interstitial O in amorphous In-Ga oxide (In:Ga = 3:1) (at a site where it rests at charge 0 as a peroxide ion, with O bonded to Ga at 2.03 Å, Ga at 2.03 Å, In at 2.22 Å, and O bonded to In at 2.25 Å, In at 2.29 Å) was studied in hybrid DFT (HSE06) (remark: a learned potential made the glass; not checked against measurements, and a related check on crystals missed; a single hole may be bound too weakly; one site in one model), where its effective correlation energy U equals -1.22 eV.

The reaction O-H* + MoCl5 → O-MoCl4* + HCl at a full inhibitor layer of (dimethylamino)trimethylsilane (bound by SiMe3(NMe2) + H* → SiC3H9* + C2H7N; 3.4 per nm²), less one molecule per cell, on amorphous TiO2 with 4.1×10¹⁴ OH/cm² (1.46 nm² supercell, gas pressure 10 Pa) was studied in transition-state theory on optB88-vdW//r²SCAN+rVV10 (remark: not checked against measurements; one patch of a glass that a learned potential made; with estimated vibrations), where its log10 of the rate constant of the reaction from the adsorbed state in s⁻¹ (400 °C) equals 7.3.

The point defect Ru_{Hf} in 1T-HfS2 was studied in r²SCAN+rVV10 with HSE06 band edges (remark: a further charge may be stable), where its highest stable charge equals 1 e and its lowest stable charge equals -2 e.

Within hybrid DFT (HSE06), oxygen vacancy near the a-Al2O3/a-SiO2 interface (3.0 Å from interface 2 in a-SiO2, coordinated by 2 Si) (remark: one site in one model) is found to have a net spin moment (charge state +1) of 1 μB, a shortest distance across the vacancy, Si-Si (charge state +1) of 4.26 Å and a largest Hirshfeld spin of one atom, on Si (charge state +1) of 0.69 μB.

Within hybrid DFT (HSE06), amorphous indium gallium zinc oxide (In:Ga:Zn = 1:3:6 in atomic ratio) with interstitial oxygen (where the defect of charge 0 is a peroxide species, each O coordinated to Ga and Zn, the first at 1.88 and 2.04 Å, the second at 1.99 and 2.00 Å, respectively) (remark: a learned potential made the glass; not checked against measurements, and a related check on crystals missed; a single hole may be bound too weakly; one site in one model; a lower form of another sort isn't counted) is found to have a transition level below conduction band (0/-1) of 0.46 eV, a transition level below conduction band (-1/-2) of 1.72 eV, a transition level above valence band (0/-1) of 2.16 eV and a transition level above valence band (-1/-2) of 0.90 eV.

PtAl2 (Fm-3m) (C1 fluorite lattice, fully relaxed shear along [100] on the (001) plane) was studied in DFT (r2SCAN) (remark: past the first instability in r2SCAN), where its true shear stress (at 9.6% shear strain) equals 3.46 GPa, its true shear stress (at 10.5% shear strain) equals 3.41 GPa and its true shear stress (at 14% shear strain) equals 1.83 GPa.

Within HSE06 on r²SCAN+rVV10 geometries, rock salt AlN with Ga on 50% of the cation sites (stress-free, one quasi-random Al24Ga24N48 cell) (remark: not checked against measurements) is found to have a highest filled level relative to the wurtzite phase's (aligned at the anions) of 0.54 eV and a lowest empty level relative to the wurtzite phase's (aligned at the anions) of -0.38 eV.

electron-impact ion-pair formation of As⁺ and I⁻ from gas-phase AsI was studied in ωB97M-V//ωB97X-D3(BJ) (remark: not checked against measurements; an atom's spin-orbit lowering may be too small), where its thermochemical threshold energy at 0 K equals 8.68 eV.

the gas-phase ion-pair formation e⁻ + ZnMe(NHMe) → ZnMe⁻ + NHMe⁺ (rearranged) + e⁻ was studied in CCSD(T)//ωB97X-D3(BJ) (remark: not checked against measurements), where its thermochemical threshold energy at 0 K equals 8.52 eV.

Within PBE0-D3(BJ), the gas-phase reaction BH2(OEt) → BH2 + OEt is found to have a B-O distance to the leaving ligand in the reactant of 1.338 Å, a total Wiberg-Mayer bond order to the leaving ligand of 1.31, a relaxed force constant of the bond that breaks of 709 N/m, a Bader charge on the leaving ligand in the reactant of -0.77 e and an electronic dissociation energy to unrelaxed fragments of 604 kJ/mol.

Within DFT (r2SCAN), the point defect Os_{Zr} in monoclinic ZrO2 (P2_1/c) (spin magnetic moments of 0 and 1 μB in charge states -2 and -3, respectively, metastable in charge state -2) (remark: a lower electronic state was found; one charge is never the lowest (negative U); the host also self-traps holes; such barriers missed their lab check, and real ones can be far lower) is found to have a Marcus capture barrier (hole capture at charge -3) of 1.29 eV.

V_Si near the SiO2/Si(001) interface, model 3 (3.3 Å into Si from interface 2, 4-fold Si-coordinated site) was studied in hybrid DFT (HSE06) (remark: one site in one model; shallow levels aren't counted; the defect moves or rebonds away from this site; a nearby site is lower; a lower state of another sort isn't counted), where its stable charge with the Fermi level at the VBM of Si equals 1 e and its stable charge with the Fermi level at the CBM of Si equals -2 e.

adsorbed CHCHC on Ir(111) with preadsorbed O at 3.9 atoms/nm² (A = 1.03 nm²) was studied in optB88-vdW//rev-vdW-DF2 (remark: the same calculation in rev-vdW-DF2 missed its lab check on clean surfaces), where its formation energy (against CH4(g) and H2(g)) equals 3.50 eV and its change in adsorption energy from the clean surface (positive if weaker) equals 0.44 eV.

The point defect Mn_{i} in diamond-cubic Ge was studied in DFT (r2SCAN) (remark: a lower state may be missing), where its unpaired electrons (charge +2) equals 5, its unpaired electrons (charge +1) equals 4, its unpaired electrons (charge 0) equals 3, its local moment on the Mn atom (charge +2, in its PAW sphere) equals 4.05 μB, its local moment on the Mn atom (charge +1, in its PAW sphere) equals 3.60 μB and its local moment on the Mn atom (charge 0, in its PAW sphere) equals 3.27 μB.

The etch step (*Ge)(*GeF)(*Si)SiF + F2(g) → (*Ge)(*GeF)SiF2 + *SiF (F2 breaking the Si-Si back bond) on (100) surface of Si0.5Ge0.5 in the 2×1 reconstruction with one F at each end of every dimer (scission of the 2.35 Å bond at the Si center initially coordinated by one F (1.59 Å), one Si (2.35 Å) and two Ge (2.39, 2.47 Å), 1.22 nm² cell) was studied in r²SCAN+rVV10 (remark: one random arrangement of the alloy), where its length of the new Si-F bond in the product (shorter of two) equals 1.58 Å and its length of the new Si-F bond in the product (longer of two) equals 1.63 Å.

Within r²SCAN+rVV10//rev-vdW-DF2, CCCCC* formation from the C5* ring on Mo(110) (ring-C5: a ring of bare carbon atoms) (remark: the same calculation in rev-vdW-DF2 missed its lab check) is found to have an activation barrier from the adsorbed reactant of 0.36 eV.

Within hybrid DFT (HSE06), interstitial H next to interstitial O in α-quartz SiO2 (P3221) (charge 0, spin 1/2, about C1 symmetry, nucleus: O with 1 H at 0.98 Å and 1 Si at 1.95 Å, part of the defect and with the most spin) is found to have a principal ¹⁷O hyperfine value (smallest in size) of 72.2 MHz, a principal ¹⁷O hyperfine value (middle in size) of 73.4 MHz, a principal ¹⁷O hyperfine value (largest in size) of -289 MHz and a core-polarization part of the isotropic ¹⁷O hyperfine coupling of 102 MHz.

Within rev-vdW-DF2, the surface reaction SiCl2F_ads → SiClF_ads + Cl_ads on CoSi(100), Co/Si termination (remark: this method missed its lab check; the top lies below the separated reactants or products) is found to have an activation barrier from the adsorbed reactant of 0.15 eV.

The reaction O-H* + Ru(dmpd)2 → O-Ru(dmpd)* + Hdmpd (Ru(dmpd)2 = bis(2,4-dimethylpentadienyl)ruthenium) on amorphous Ta2O5 with 4.7×10¹⁴ OH/cm² (supercell area of 1.27 nm²) was studied in ωB97M-V//r²SCAN+rVV10 (remark: r2SCAN+rVV10 missed its lab check on barriers; a higher saddle may lie on the way; one patch of a glass that a learned potential made; the slab has a lower form), where its activation barrier (from the adsorbed state) equals 0.73 eV and its transition-state energy (relative to the separated reactants) equals -0.76 eV.

the aqueous oxidation of the Si-Si bond of SiH(OSiH3)2-SiH3 (a cluster model of silicon's native oxide) by peracetic acid (3 additional explicit water molecules, 1 M etchant, stepwise oxidation) was studied in LC-ωPBE-D3(BJ)/SMD//B3LYP-D4 (remark: this method missed its lab check; the change with temperature is unreliable), where its log10 of the Eyring rate per bond in s⁻¹ (80 °C, 1 mol/L of etchant) equals -3.3.

the second transition state in the aqueous cleavage of the Si-N bond of Si(OH)3-NH2 (a cluster model of silicon nitride) by NH2O⁻ (3 further explicit waters, etchant at 1 mol/L, associative path; at this point: H transfer) was studied in ωB97M-V/SMD//B3LYP-D4, where its Si-N Wiberg bond order (bond to the leaving group) equals 0.55, its intrinsic atomic orbital charge on the central Si equals 1.83 e and its intrinsic atomic orbital charge on the leaving N equals -0.90 e.

OH⁻ attack on a Ga(OH)2(H2O)-AsH2 cluster representing GaAs with Ga–As bond rupture in aqueous medium (microsolvated by 4 additional H2O, c(etchant) = 1 mol/L, bond hydrolysis) was studied in LC-ωPBE-D3(BJ)/SMD//B3LYP-D4 (remark: this method missed its lab check; includes the metal's uptake of water; the metal may hold too few waters), where its Gibbs energy of the reactant complex relative to the separated reactants (25 °C) equals -47.0 kJ/mol, its Gibbs energy of the intermediate relative to the separated reactants (with the bond broken and no new group other than water on the metal, 25 °C) equals 24.2 kJ/mol, its Gibbs energy of the second transition state relative to the separated reactants (H transfer, 25 °C) equals 25.8 kJ/mol and its Gibbs energy of the product complex relative to the separated reactants (25 °C) equals -44.8 kJ/mol.

Within RPBE ΔSCF on r²SCAN+rVV10 geometries, a C atom (bonded to 2 H, C and S) of intact adsorbed EtSH on bare W(110) slab (at a coverage of 0.88/nm²) (remark: its lab check passed, but had no case like this; at best metastable, as a reacted form is lower) is found to have a core-level C 1s binding energy (from the Fermi level, calibrated to one measured line) of 285.07 eV.

gaseous NI2 (name: nitrogen diiodide) was studied in PBE0-D3(BJ)//ωB97X-D3(BJ) (remark: not checked against measurements), where its vertical ionization energy equals 8.94 eV, its vertical electron affinity equals 1.97 eV, its adiabatic electron affinity (the anion is in loosely held pieces) equals 2.41 eV and its anion vertical detachment energy (the anion is in loosely held pieces) equals 3.68 eV.